Simulation summary

## hexagonal Cr2MoN3 [P-62c]
PBEsol results
remark: doubtful: it includes the strain energy of another functional's geometry
total energy minus that of the P-62m configuration in which 50% of pairs are unlike: 4.019 meV atom⁻¹

## hexagonal Ge2Pd6Si [P-62m], P-62m order with 42% unlike pairs
SevenNet-l3i5 (machine-learned potential) results
total energy minus that of the P-62m configuration in which 50% of pairs are unlike: 26.52 meV atom⁻¹